At the r2SCAN level, tetragonal Cu2Sc2Sr3O5S2 (space group I4/mmm) shows an energy of formation of -2.67 eV/atom.
According to r2SCAN, triclinic Bi2Sb4O8S (space group P-1) has an energy of formation of -1.22 eV/atom.
According to PBEsol, monoclinic AlBi2Ca2BO8 (space group Cm) has an energy of formation of -2.25 eV/atom.
At the MS-B86bl level, orthorhombic Al4NiPt2Rh (space group Cmmm) (remark: doubtful: it includes the strain energy of another functional's geometry) shows an energy of formation of -0.97 eV/atom.
According to r2SCAN, rhombohedral CuCa (space group R-3m) has an energy of formation of -0.10 eV/atom.
At the PET-MAD-S 1.6 (machine-learned potential) level, orthorhombic Sn4Cd3ZnSc4 (space group Imm2) shows an energy of formation of -0.38 eV/atom.
According to vdW-DF-cx, monoclinic Sn2Pb2SeSTe2 (space group Pm) has an energy of formation of -0.45 eV/atom.
At the PBEsol level, tetragonal Rh2TiTa3 (space group P4mm) shows an energy of formation of -0.35 eV/atom.
At the r2SCAN+SOC level, tetragonal PtSrSi3 (space group I4mm) shows an energy of formation of -0.69 eV/atom.
At the HSE06 level, monoclinic Ba4AsSbBr2 (space group P2/m) shows an energy of formation of -1.78 eV/atom.
According to MACE-MPA-0 (machine-learned potential), monoclinic Ag2RbK3Sb2 (space group Pm) has an energy of formation of -0.41 eV/atom.
According to r2SCAN, hexagonal Ti6BP2 (space group P-62m) has an energy of formation of -1.03 eV/atom.